Simulation summary

When RuAl(110)/TiN(111) CSL heterointerface (Ti-terminated TiN) with interstitial B (areal solute density 1/1.64 nm⁻², commensurate 13:21 surface cells, θ = 11.3°, ε(TiN) = 1.7%, -1.2%) is calculated with DFT (r2SCAN) (remark: not checked against measurements; an idealized interface, with no sites tried inside the TiN), the segregation energy at the most stable site, relative to an interstitial site in bulk RuAl (negative = favourable) is -1.05 eV. We ran DFT (r2SCAN) on RuAl (CsCl prototype), Σ3 (112)[1-10] symmetric tilt GB, C interstitial (0.87 nm² per solute atom) (remark: not checked against measurements; the host has moments that may be an artifact) and found that its segregation energy at the most stable site, relative to an interstitial site in bulk RuAl (negative = favourable) is -1.39 eV. We ran DFT (r2SCAN) on interstitial N at the RuAl(110)/Si-terminated 3C-SiC(111) interface (most stable interstitial configuration, interfacial area of 1.64 nm² per solute, 13:20 surface-cell matching, rotated 16.1°, strains of 0.8% and -1.3% applied to SiC) (remark: not checked against measurements; an idealized interface, with no sites tried inside the SiC) and found that its segregation energy relative to an interstitial site in bulk RuAl (negative = favourable) is -1.43 eV. We ran DFT (r2SCAN) on interstitial O at the coincidence interface of RuAl(110) with Ti(0001) (one solute atom per 1.26 nm², matched at 10:18 surface cells, rotated by 5.3°, Ti strained by -2.2% and -4.2%) (remark: not checked against measurements; an idealized interface, with no sites tried inside the Ti; a lower, rearranged form isn't counted) and found that its segregation energy at the most stable site, relative to an interstitial site in bulk RuAl (negative = favourable) is -3.54 eV. When interstitial F at the coincidence interface of RuAl(110) with Ta-terminated WC-type TaN(0001) (most stable interstitial configuration, interfacial area of 1.51 nm² per solute, 6:10 surface-cell matching, rotated 24.7°, strains of 1.6% and -0.5% applied to TaN) is calculated with DFT (r2SCAN) (remark: not checked against measurements; an idealized interface, with no sites tried inside the TaN), the segregation energy relative to an interstitial site in bulk RuAl (negative = favourable) is -2.09 eV.